DFT results

When Er on Zn's site in MgZn7Se8 (F-43m) (an ordered alloy, on the 4b site with 4 Se neighbours at a mean 2.47 Å) is calculated with r2SCAN, the net atomic charge of Er from Bader analysis, defect charge state +1 is 1.87 e.